Simulation summary

* AlH3(N(CH3)3) adsorbed on Rh(111) precovered with 1.9 acac per nm², 1.57 nm² cell, acac: acetylacetonate: rev-vdW-DF2 (remark: it may split as it lands) d$_{min}$(Al–Rh), adsorbate Al to surface Rh 2.36 angstrom, d$_{min}$(H–Rh), adsorbate H to surface Rh 1.62 angstrom, internal Al-N bond length of the adsorbate 1.99 angstrom, internal C-N bond length of the adsorbate 1.49 angstrom, longest intra-adsorbate Al-H bond length 1.99 angstrom